1. beta-Si<sub>3</sub>N<sub>4</sub>, (O<sub>i</sub>–H<sub>i</sub>) defect complex, charge +1, C1 symmetry, atom: the defect's H, with 1 O as neighbours: r²SCAN H···A distance (A = nearest acceptor faced by O–H, here N) 2.04 Å, O···N distance to the nearest acceptor that the O–H bond points toward 2.71 Å, O–H···N bond angle for the closest acceptor that O–H points towards 124 °
2. h-BN (P63/mmc), vacancy of B next to interstitial H, at the measured lattice, charge -1, C2v symmetry, atom: the defect's H, with 1 N as neighbours: r²SCAN H···A distance (A = nearest acceptor faced by N–H, here N) 1.86 Å, donor–acceptor distance d(N···N) for the closest acceptor faced by N–H 2.69 Å, ∠N–H···N (nearest acceptor faced by N–H) 136 °